Relaxed structures from a DFT study of an O vacancy near the interface of HfO2 on GaN(0001)

They can include metastable forms and reference structures, such as a clean host or a free molecule. Learned potentials proposed many of the starting structures, and made any amorphous part.

A periodic cell (Ga75H4Hf36N75O72, charge +2), relaxed in r2SCAN:
262
Lattice="11.4785 0 0 -0.4415 11.47 0 0.3635 -0.1144 23.3649" pbc="T T T"
N 6.712 0.444 0.095
N 8.968 2.626 0.135
N 5.767 3.441 0.126
N 2.543 4.039 0.126
N 10.238 7.89 0.082
N 0.981 10.273 0.073
N 0.587 1.678 0.173
N 10.99 4.738 0.167
N 4.832 6.428 0.184
N 1.801 7.057 0.236
N 6.97 8.66 0.215
N 4.126 9.371 0.199
N 8.002 5.657 0.285
N 9.327 10.961 0.284
N 3.66 1.026 0.364
Ga 0.516 8.464 0.731
Ga 8.799 9.107 0.682
Ga 8.481 0.87 0.805
Ga 7.554 3.812 0.821
Ga 4.353 4.614 0.771
Ga 9.829 6.125 0.826
Ga 5.815 10.103 0.844
Ga 2.781 10.637 0.762
Ga 5.391 1.671 0.873
Ga 2.241 2.24 0.933
Ga 10.739 2.948 0.873
Ga 1.227 5.281 0.88
Ga -0.34 11.457 0.923
Ga 6.621 6.886 0.963
Ga 3.527 7.665 0.963
N 0.484 8.437 2.716
N 8.861 9.174 2.699
N 2.705 10.708 2.747
N 0.05 -0.011 2.837
N 8.453 0.795 2.758
N 5.366 1.579 2.804
N 10.662 3.042 2.824
N 7.561 3.849 2.778
N 4.42 4.613 2.752
N 1.334 5.352 2.814
N 9.76 6.135 2.781
N 5.798 10.012 2.795
N 2.257 2.3 2.851
N 6.645 6.89 2.862
N 3.552 7.668 2.868
Ga 6.696 0.307 3.428
Ga 3.598 1.014 3.407
Ga 8.885 2.566 3.426
Ga 5.78 3.371 3.406
Ga 2.678 4.097 3.437
Ga 11.054 4.84 3.444
Ga 8.004 5.627 3.438
Ga 4.87 6.375 3.448
Ga 1.763 7.151 3.421
Ga 10.192 7.934 3.379
Ga 7.113 8.708 3.402
Ga 4.034 9.47 3.419
Ga 0.954 10.188 3.415
Ga 9.3 10.944 3.393
Ga 0.486 1.777 3.467
N 6.684 0.278 5.372
N 3.582 1.025 5.354
N 0.472 1.796 5.404
N 8.875 2.565 5.386
N 5.785 3.35 5.36
N 2.678 4.103 5.385
N 11.055 4.857 5.399
N 7.987 5.634 5.387
N 4.886 6.395 5.39
N 1.778 7.153 5.377
N 10.184 7.923 5.352
N 7.107 8.692 5.364
N 4.023 9.451 5.369
N 0.929 10.2 5.372
N 9.304 10.965 5.354
Ga 11.51 0.002 5.988
Ga 8.445 0.776 6.01
Ga 5.35 1.55 5.959
Ga 2.252 2.299 5.972
Ga 10.634 3.076 6.038
Ga 7.556 3.847 5.999
Ga 4.452 4.61 5.99
Ga 1.341 5.372 6.01
Ga 9.746 6.149 6.02
Ga 6.658 6.915 6.001
Ga 3.55 7.673 5.986
Ga 0.458 8.425 6.012
Ga 8.867 9.192 6.01
Ga 5.785 9.963 5.996
Ga 2.696 10.716 5.993
N 11.507 0.018 7.94
N 5.355 1.538 7.9
N 2.249 2.296 7.913
N 4.455 4.609 7.935
N 3.537 7.671 7.946
N 2.691 10.715 7.945
N 8.446 0.772 7.973
N 10.64 3.082 8.016
N 7.565 3.85 7.959
N 1.332 5.369 7.975
N 9.728 6.146 7.99
N 6.646 6.925 7.971
N 0.444 8.42 7.975
N 8.862 9.2 7.974
N 5.772 9.959 7.954
Ga 3.592 1.043 8.522
Ga 5.788 3.314 8.507
Ga 2.68 4.077 8.505
Ga 4.866 6.406 8.547
Ga 0.912 10.22 8.542
Ga 6.664 0.272 8.559
Ga 0.506 1.782 8.577
Ga 8.865 2.554 8.591
Ga 11.043 4.886 8.634
Ga 7.958 5.644 8.598
Ga 1.781 7.156 8.581
Ga 10.154 7.922 8.643
Ga 7.101 8.713 8.612
Ga 4.012 9.441 8.579
Ga 9.33 10.968 8.624
N 5.797 3.302 10.435
N 2.697 4.061 10.44
N 6.674 0.279 10.512
N 3.618 1.051 10.453
N 0.542 1.786 10.549
N 4.827 6.407 10.511
N 0.915 10.227 10.478
N 8.862 2.546 10.594
N 7.899 5.658 10.583
N 1.752 7.139 10.566
N 10.133 7.917 10.615
N 7.085 8.747 10.585
N 4.004 9.433 10.558
N 9.357 10.973 10.594
N 11.024 4.899 10.656
Ga 4.464 4.57 10.978
Ga 2.681 10.756 11.038
Ga 8.428 0.716 11.134
Ga 5.36 1.558 11.14
Ga 2.33 2.298 11.114
Ga 10.672 3.055 11.072
Ga 7.506 3.836 11.072
Ga 1.395 5.3 11.08
Ga 6.573 6.99 11.096
Ga 0.431 8.476 11.069
Ga 11.564 0.006 11.228
Ga 3.505 7.662 11.176
Ga 5.746 10.023 11.176
Ga 9.633 6.174 11.328
Ga 8.853 9.216 11.351
O 4.695 4.345 12.798
O 2.581 11.012 12.839
O 10.678 2.734 12.914
O 1.876 5.204 12.907
O 0.604 8.622 12.933
H 8.79 9.308 12.903
O 5.341 1.45 12.957
O 2.471 2.421 13.025
O 7.494 3.796 12.999
O 6.096 7.124 12.992
O 0.396 0.032 13.101
O 8.364 0.651 13.058
O 9.135 6.28 13.127
O 3.324 7.749 13.098
O 5.606 10.19 13.079
Hf 8.844 2.53 13.827
Hf 6.288 5.335 13.828
Hf 1.386 6.986 13.851
Hf 0.684 1.816 14.053
Hf 4.946 8.574 14.077
Hf 4.038 0.731 14.175
Hf 3.206 4.165 14.166
Hf 1.281 10.134 14.264
Hf 6.998 11.177 14.614
O 11.369 5.926 14.833
O 4.674 5.46 14.931
O 6.806 9.086 14.95
O 3.369 10.129 14.959
O 2.083 0.678 15.098
O 9.409 3.991 15.057
Hf 9.337 6.092 15.057
O 10.487 1.677 15.326
O 1.528 3.265 15.324
O 2.373 5.862 15.294
O 7.754 1.756 15.433
O 1.355 8.279 15.369
O 4.144 2.518 15.494
O 7.303 5.804 15.484
O 5.634 0.279 15.577
O -0.15 10.182 15.687
O 8.523 10.761 15.928
O 9.571 7.872 16.138
O 4.497 8.191 16.058
Hf 0.827 4.946 16.398
Hf 3.79 6.438 16.642
Hf 10.745 0.112 16.694
Hf 7.849 8.896 16.674
Hf 5.878 2.001 16.86
Hf 9.291 3.024 16.86
Hf 4.196 10.218 16.882
Hf 0.084 8.544 17.039
Hf 2.585 2.178 17.088
O 9.198 5.173 17.171
O 6.193 10.051 17.218
O 2.589 4.448 17.349
O 5.114 5.199 17.305
O 7.334 3.304 17.39
O 0.85 1.226 17.472
O 11.219 3.721 17.547
O 3.668 0.449 17.603
O 0.274 6.479 17.578
Hf 7.098 5.347 17.755
O 7.128 7.396 17.902
O 1.872 8.988 17.853
O 9.801 1.395 18.027
O 10.622 10.097 18.121
O 4.424 2.721 18.225
O 6.166 0.823 18.403
O 3.411 6.679 18.643
O 8.206 9.56 18.7
O 4.405 9.676 18.835
Hf 10.29 5.531 18.899
Hf 3.896 4.632 19.014
Hf 11.513 2.235 19.166
O 2.097 2.659 19.202
Hf 6.384 10.457 19.23
O 10.125 7.561 19.28
O 5.94 4.749 19.42
O 8.318 5.662 19.393
O 10.014 3.602 19.644
Hf 2.816 8.666 19.552
Hf 4.346 1.002 19.722
Hf 7.972 7.612 19.843
Hf 9.694 10.418 19.929
O 11.431 0.541 20.296
O 2.496 10.553 20.344
O 8.384 0.095 20.43
O 1.802 4.976 20.505
O 6.426 8.848 20.468
O 5.727 -0.074 20.771
O 5.545 2.378 20.779
O 1.41 7.613 20.787
O 11.35 9.731 21.001
O 4.099 4.635 21.136
O 10.346 5.756 21.119
O 4.008 7.705 21.061
O 9.071 8.815 21.145
O 2.938 1.418 21.245
O 0.221 2.888 21.239
O 7.953 3.277 21.317
Hf 6.223 4.38 21.326
Hf 10.878 7.757 21.293
O 6.894 6.456 21.36
Hf 7.126 1.263 21.498
Hf 2.144 3.261 21.511
Hf 1.095 11.246 21.513
Hf 9.99 3.84 21.699
Hf 2.739 6.332 21.663
Hf 5.734 8.002 22.119
H 9.72 10.897 22.633
H 3.989 1.008 22.714
H 8.243 5.787 22.662

A periodic cell (Ga75H4Hf36N75O72, charge +1, net moment 1 μB), relaxed in r2SCAN:
262
Lattice="11.4785 0 0 -0.4415 11.47 0 0.3635 -0.1144 23.3649" pbc="T T T"
N 6.703 0.432 0.089
N 8.939 2.609 0.091
N 5.765 3.392 0.084
N 2.554 3.996 0.102
N 4.856 6.4 0.137
N 10.241 7.886 0.086
N 0.988 10.265 0.088
N 0.568 1.608 0.159
N 10.971 4.726 0.159
N 1.817 7.039 0.159
N 6.979 8.652 0.213
N 4.14 9.359 0.221
N 8 5.647 0.271
N 9.321 10.939 0.312
N 3.659 0.993 0.367
Ga 4.356 4.581 0.73
Ga 0.538 8.446 0.705
Ga 8.802 9.089 0.708
Ga 8.472 0.852 0.788
Ga 10.726 2.917 0.828
Ga 7.536 3.798 0.791
Ga 1.245 5.268 0.813
Ga 9.828 6.12 0.823
Ga 2.782 10.612 0.771
Ga 5.382 1.64 0.88
Ga 2.237 2.217 0.893
Ga 6.615 6.871 0.942
Ga 3.534 7.622 0.918
Ga 5.824 10.094 0.852
Ga -0.344 11.405 0.964
N 4.434 4.583 2.725
N 0.503 8.405 2.703
N 8.874 9.145 2.713
N 8.461 0.77 2.751
N 5.372 1.551 2.808
N 2.261 2.269 2.827
N 10.671 3.009 2.792
N 7.569 3.824 2.759
N 1.349 5.326 2.77
N 9.771 6.111 2.777
N 6.655 6.864 2.847
N 3.565 7.632 2.836
N 5.814 9.986 2.802
N 2.718 10.678 2.758
N -0.381 11.425 2.865
Ga 6.706 0.282 3.43
Ga 3.601 0.988 3.406
Ga 8.896 2.541 3.411
Ga 5.789 3.345 3.398
Ga 2.688 4.068 3.408
Ga 11.075 4.809 3.413
Ga 8.014 5.599 3.427
Ga 4.88 6.343 3.432
Ga 1.782 7.115 3.405
Ga 10.214 7.905 3.378
Ga 7.124 8.675 3.406
Ga 4.046 9.432 3.41
Ga 0.971 10.15 3.423
Ga 9.305 10.919 3.403
Ga 0.498 1.753 3.461
N 6.702 0.245 5.372
N 3.6 0.994 5.357
N 0.496 1.764 5.401
N 8.899 2.532 5.375
N 5.803 3.316 5.354
N 2.701 4.07 5.367
N 11.086 4.822 5.378
N 8.011 5.6 5.379
N 4.906 6.36 5.379
N 1.805 7.118 5.367
N 10.213 7.891 5.351
N 7.13 8.655 5.366
N 4.042 9.413 5.365
N 0.95 10.163 5.379
N 9.325 10.931 5.361
Ga 11.534 -0.03 5.995
Ga 8.464 0.742 6.009
Ga 5.37 1.516 5.966
Ga 2.275 2.271 5.978
Ga 10.659 3.046 6.031
Ga 7.575 3.811 5.99
Ga 4.471 4.577 5.99
Ga 1.37 5.337 6.007
Ga 9.777 6.112 6.009
Ga 6.678 6.877 6.001
Ga 3.574 7.636 5.992
Ga 0.488 8.387 6.019
Ga 8.892 9.155 6.015
Ga 5.806 9.927 5.995
Ga 2.718 10.681 5.997
N 5.386 1.495 7.909
N 2.284 2.267 7.923
N 7.591 3.802 7.946
N 4.487 4.57 7.938
N 5.802 9.916 7.947
N 2.718 10.679 7.949
N 11.54 -0.018 7.95
N 8.472 0.724 7.967
N 10.677 3.048 8.01
N 1.375 5.336 7.977
N 9.775 6.107 7.978
N 6.678 6.878 7.968
N 3.571 7.632 7.956
N 0.483 8.382 7.982
N 8.898 9.158 7.977
Ga 3.622 1.003 8.536
Ga 5.815 3.273 8.521
Ga 2.718 4.047 8.533
Ga 6.694 0.219 8.576
Ga 0.541 1.747 8.588
Ga 8.898 2.506 8.574
Ga 11.091 4.852 8.639
Ga 8.004 5.596 8.577
Ga 4.899 6.364 8.569
Ga 1.816 7.121 8.608
Ga 7.131 8.672 8.614
Ga 4.045 9.409 8.589
Ga 0.943 10.18 8.563
Ga 9.36 10.928 8.633
Ga 10.194 7.883 8.652
N 6.708 0.203 10.528
N 3.653 1.007 10.466
N 5.831 3.252 10.453
N 2.748 4.032 10.473
N 7.977 5.589 10.541
N 4.872 6.364 10.538
N 0.945 10.186 10.503
N 0.585 1.754 10.564
N 8.904 2.482 10.553
N 1.798 7.112 10.599
N 10.182 7.878 10.622
N 7.125 8.691 10.57
N 4.038 9.411 10.554
N 9.391 10.932 10.603
N 11.095 4.861 10.662
Ga 7.565 3.777 11.046
Ga 4.516 4.529 11.043
Ga 8.455 0.668 11.147
Ga 2.382 2.264 11.136
Ga 10.694 3.02 11.053
Ga 1.461 5.275 11.14
Ga 6.66 6.911 11.077
Ga 0.469 8.441 11.128
Ga 2.714 10.714 11.072
Ga 11.594 -0.028 11.248
Ga 5.406 1.493 11.155
Ga 3.559 7.655 11.198
Ga 5.779 9.94 11.243
Ga 9.692 6.123 11.32
Ga 8.881 9.165 11.348
O 10.656 2.745 12.892
O 7.577 3.68 12.946
O 4.772 4.216 12.866
O 6.373 6.952 12.932
H 8.822 9.264 12.9
O 2.552 10.989 12.869
O 5.402 1.267 12.964
O 2.558 2.369 13.044
O 2.033 5.237 12.967
O 0.626 8.598 13.01
O 0.39 0.043 13.119
O 8.338 0.598 13.081
O 9.219 6.233 13.109
O 3.378 7.863 13.097
O 5.679 9.916 13.129
Hf 8.882 2.449 13.883
Hf 6.386 5.138 13.885
Hf 1.506 7.009 13.901
Hf 0.716 1.879 13.991
Hf 3.943 0.796 14.148
Hf 5.146 8.065 14.167
Hf 3.383 4.304 14.321
Hf 1.27 10.161 14.345
O 4.689 6.024 14.591
Hf 6.902 11.045 14.555
O 11.415 5.973 14.796
O 9.379 4.027 15.044
Hf 9.377 6.127 15.041
O 6.873 8.963 15.004
O 1.933 0.76 15.158
O 1.539 3.336 15.249
O 3.145 10.404 15.165
O 10.505 1.713 15.295
O 2.436 5.883 15.445
O 5.627 0.356 15.513
O 7.782 1.812 15.528
O 4.068 2.53 15.494
O 7.322 5.937 15.481
O 1.487 8.239 15.487
O -0.144 10.126 15.783
O 8.556 10.79 15.838
O 4.399 8.389 16.125
O 9.651 7.907 16.187
Hf 0.771 4.899 16.346
Hf 10.754 0.181 16.66
Hf 5.904 2.13 16.723
Hf 7.926 8.992 16.697
Hf 9.203 3.091 16.872
Hf 3.166 7.098 16.936
Hf 4.242 10.404 16.867
Hf 2.542 2.204 17.058
O 9.192 5.266 17.113
Hf -0.011 8.544 17.162
O 6.262 10.168 17.169
O 4.801 5.786 17.26
O 7.288 3.454 17.422
O 2.426 4.349 17.407
O 0.806 1.301 17.509
O 11.137 3.754 17.546
Hf 6.938 5.527 17.598
O 0.365 6.48 17.556
O 3.557 0.503 17.691
O 7.104 7.536 17.886
O 2.003 8.781 17.854
O 9.765 1.429 18.006
O 4.404 2.816 18.124
O 10.644 10.17 18.177
O 6.085 0.892 18.304
O 8.206 9.67 18.719
Hf 3.903 4.762 18.806
O 4.418 9.787 18.826
Hf 10.236 5.591 18.854
O 3.13 6.712 18.966
Hf 11.473 2.308 19.176
O 8.251 5.759 19.249
O 10.196 7.648 19.172
Hf 6.374 10.582 19.206
O 2.061 2.707 19.308
O 5.894 4.846 19.28
Hf 4.294 1.151 19.678
O 9.997 3.695 19.663
Hf 2.826 8.896 19.689
Hf 7.944 7.677 19.809
Hf 9.664 10.522 19.961
O 11.411 0.611 20.284
O 2.381 10.728 20.324
O 8.351 0.216 20.45
O 6.424 8.951 20.463
O 5.696 0.071 20.737
O 5.536 2.514 20.698
O 1.413 5.121 20.756
O 1.349 7.843 20.811
O 3.936 4.727 20.957
O 10.142 5.883 21.111
O 3.983 7.913 21.095
O 9.047 8.842 21.104
Hf 6.161 4.452 21.2
O 11.238 9.868 21.155
O 2.963 1.498 21.313
O 11.647 2.882 21.278
O 7.911 3.413 21.298
O 6.847 6.512 21.27
Hf 10.837 7.832 21.295
Hf 2.107 3.356 21.439
Hf 7.084 1.374 21.523
Hf 2.655 6.434 21.494
Hf 1.463 -0.059 21.593
Hf 9.973 3.928 21.705
Hf 5.741 8.052 22.094
H 8.255 5.775 22.646
H 3.987 0.979 22.714
H 9.761 10.835 22.663

A periodic cell (Ga75H4Hf36N75O72, charge +1, net moment 1 μB), relaxed in r2SCAN:
262
Lattice="11.4785 0 0 -0.4415 11.47 0 0.3635 -0.1144 23.3649" pbc="T T T"
N 6.706 0.439 0.092
N 8.963 2.62 0.125
N 5.76 3.427 0.123
N 2.539 4.02 0.136
N 10.231 7.886 0.079
N 0.978 10.264 0.069
N 0.578 1.665 0.172
N 10.99 4.733 0.166
N 4.829 6.416 0.185
N 1.797 7.048 0.229
N 6.964 8.654 0.215
N 4.121 9.363 0.205
N 8 5.649 0.278
N 9.322 10.953 0.281
N 3.658 1.013 0.364
Ga 0.513 8.457 0.724
Ga 8.793 9.1 0.68
Ga 8.477 0.864 0.794
Ga 7.547 3.805 0.811
Ga 4.348 4.602 0.77
Ga 9.829 6.12 0.819
Ga 5.814 10.098 0.843
Ga 2.776 10.627 0.761
Ga 5.387 1.66 0.877
Ga 2.236 2.226 0.927
Ga 10.738 2.94 0.865
Ga 1.229 5.271 0.876
Ga -0.343 11.445 0.92
Ga 6.618 6.878 0.956
Ga 3.524 7.65 0.96
N 8.459 0.787 2.749
N 0.492 8.428 2.709
N 8.867 9.166 2.695
N 2.712 10.699 2.746
N 5.373 1.571 2.805
N 2.266 2.288 2.846
N 10.669 3.032 2.817
N 7.569 3.841 2.768
N 4.431 4.604 2.751
N 1.345 5.343 2.808
N 9.768 6.127 2.774
N 5.805 10.005 2.793
N -0.385 11.448 2.832
N 6.654 6.882 2.855
N 3.561 7.658 2.864
Ga 6.705 0.299 3.427
Ga 3.606 1.005 3.409
Ga 8.891 2.558 3.419
Ga 5.791 3.363 3.408
Ga 2.689 4.085 3.432
Ga 11.063 4.831 3.437
Ga 8.013 5.618 3.433
Ga 4.882 6.366 3.448
Ga 1.773 7.142 3.417
Ga 10.2 7.926 3.374
Ga 7.12 8.698 3.401
Ga 4.042 9.461 3.417
Ga 0.962 10.179 3.413
Ga 9.306 10.938 3.389
Ga 0.496 1.767 3.461
N 10.203 7.916 5.343
N 9.321 10.959 5.346
N 6.701 0.269 5.369
N 3.603 1.018 5.354
N 0.495 1.785 5.394
N 8.889 2.557 5.377
N 5.808 3.342 5.359
N 2.702 4.092 5.375
N 11.077 4.846 5.388
N 8.006 5.625 5.378
N 4.909 6.387 5.388
N 1.8 7.145 5.367
N 7.122 8.681 5.36
N 4.041 9.443 5.364
N 0.948 10.192 5.366
Ga 11.528 -0.006 5.987
Ga 8.462 0.769 6.01
Ga 5.372 1.544 5.965
Ga 2.272 2.292 5.974
Ga 10.652 3.061 6.025
Ga 7.578 3.844 6.007
Ga 4.474 4.601 5.992
Ga 1.367 5.361 6
Ga 9.766 6.139 6.014
Ga 6.682 6.903 6.011
Ga 3.572 7.664 5.986
Ga 0.479 8.415 6.005
Ga 8.884 9.186 6.005
Ga 5.803 9.954 5.997
Ga 2.715 10.708 5.993
N 11.534 0.01 7.935
N 5.386 1.536 7.903
N 2.279 2.292 7.912
N 4.492 4.601 7.931
N 3.57 7.663 7.94
N 5.796 9.951 7.95
N 2.72 10.71 7.94
N 8.469 0.762 7.968
N 10.666 3.057 7.988
N 7.6 3.851 7.964
N 1.376 5.359 7.954
N 9.765 6.134 7.972
N 6.686 6.911 7.979
N 0.476 8.413 7.959
N 8.886 9.196 7.96
Ga 3.622 1.038 8.525
Ga 5.824 3.313 8.521
Ga 2.72 4.072 8.515
Ga 0.939 10.211 8.538
Ga 6.691 0.262 8.567
Ga 0.536 1.773 8.578
Ga 8.894 2.544 8.591
Ga 11.084 4.862 8.602
Ga 8.012 5.641 8.636
Ga 4.9 6.397 8.556
Ga 1.81 7.146 8.573
Ga 10.181 7.913 8.627
Ga 7.128 8.708 8.613
Ga 4.038 9.433 8.583
Ga 9.356 10.96 8.626
N 5.848 3.305 10.445
N 2.759 4.059 10.448
N 6.703 0.267 10.519
N 3.658 1.048 10.452
N 0.587 1.77 10.55
N 4.871 6.405 10.509
N 1.784 7.133 10.548
N 0.95 10.221 10.467
N 8.896 2.53 10.582
N 11.099 4.837 10.57
N 7.993 5.668 10.63
N 10.159 7.936 10.575
N 7.116 8.753 10.575
N 4.031 9.427 10.555
N 9.387 10.975 10.595
Ga 4.523 4.574 11.012
Ga 2.712 10.751 11.038
Ga 8.455 0.711 11.144
Ga 5.402 1.558 11.143
Ga 2.374 2.299 11.119
Ga 10.706 3.038 11.057
Ga 7.564 3.841 11.097
Ga 1.426 5.292 11.066
Ga 6.628 6.993 11.11
Ga 0.455 8.467 11.056
Ga 11.6 -0.005 11.226
Ga 3.533 7.655 11.185
Ga 5.77 10.009 11.193
Ga 8.885 9.208 11.335
Ga 9.794 6.174 11.42
O 4.806 4.376 12.835
O 2.58 11.038 12.833
O 10.684 2.753 12.909
O 1.944 5.212 12.888
O 6.018 7.189 12.939
O 0.603 8.68 12.912
H 8.829 9.271 12.889
O 5.369 1.424 12.957
O 2.53 2.432 13.032
O 7.512 3.716 13.006
O 0.414 0.051 13.098
O 8.363 0.631 13.076
O 3.254 7.799 13.084
O 5.595 10.154 13.091
O 8.451 6.218 13.432
Hf 6.471 5.426 13.823
Hf 1.269 6.965 13.79
Hf 8.869 2.503 13.856
Hf 0.709 1.843 14.035
Hf 4.909 8.515 14.075
Hf 4.018 0.767 14.158
Hf 3.287 4.254 14.154
Hf 1.284 10.132 14.257
Hf 6.961 11.16 14.615
O 4.677 5.719 14.838
O 11.264 5.92 14.794
O 6.777 9.081 14.977
O 3.32 10.166 14.974
O 2.079 0.721 15.115
O 9.394 3.969 15.107
Hf 9.249 6.069 15.195
O 10.501 1.666 15.308
O 1.527 3.288 15.303
O 2.313 5.87 15.278
O 1.288 8.254 15.338
O 7.751 1.759 15.482
O 4.157 2.573 15.485
O 5.608 0.3 15.572
O 7.208 5.706 15.655
O -0.148 10.198 15.685
O 8.512 10.765 15.924
O 4.449 8.242 16.09
O 9.531 7.888 16.187
Hf 0.773 4.938 16.356
Hf 3.752 6.466 16.597
Hf 10.739 0.123 16.677
Hf 7.818 8.926 16.697
Hf 5.86 2.023 16.854
Hf 9.237 3.013 16.901
Hf 4.178 10.248 16.868
Hf 2.567 2.198 17.047
Hf 0.055 8.544 17.014
O 9.141 5.162 17.216
O 6.178 10.094 17.224
O 2.514 4.444 17.348
O 5.03 5.174 17.273
O 0.838 1.248 17.476
O 7.3 3.297 17.47
O 3.637 0.47 17.6
O 11.185 3.724 17.551
O 0.214 6.472 17.551
Hf 7.017 5.351 17.783
O 1.833 8.988 17.844
O 7.089 7.41 17.926
O 9.794 1.383 18.04
O 10.595 10.103 18.117
O 4.397 2.743 18.211
O 6.121 0.838 18.406
O 3.375 6.697 18.632
O 8.173 9.581 18.716
O 4.382 9.686 18.827
Hf 10.26 5.531 18.91
Hf 3.802 4.652 19
Hf 11.511 2.247 19.162
O 2.114 2.653 19.221
Hf 6.346 10.478 19.239
O 10.091 7.557 19.292
O 5.846 4.815 19.432
O 8.284 5.666 19.42
Hf 2.796 8.671 19.525
O 9.987 3.593 19.648
Hf 4.307 1.044 19.693
Hf 7.943 7.621 19.847
Hf 9.672 10.441 19.92
O 11.417 0.558 20.297
O 2.461 10.56 20.325
O 8.353 0.122 20.433
O 1.791 4.984 20.456
O 6.401 8.87 20.483
O 5.686 -0.039 20.769
O 5.523 2.413 20.758
O 1.381 7.626 20.776
O 11.321 9.747 21.005
O 10.341 5.755 21.125
O 3.985 7.713 21.061
O 9.049 8.835 21.143
O 0.221 2.911 21.236
O 4.046 4.633 21.151
O 2.927 1.421 21.265
O 7.925 3.296 21.319
Hf 6.187 4.391 21.313
Hf 10.85 7.772 21.283
O 6.873 6.47 21.368
Hf 7.092 1.282 21.496
Hf 2.152 3.271 21.501
Hf 1.081 11.253 21.509
Hf 2.707 6.347 21.64
Hf 9.976 3.841 21.696
Hf 5.715 8.005 22.119
H 9.72 10.879 22.63
H 3.989 0.994 22.713
H 8.238 5.779 22.654
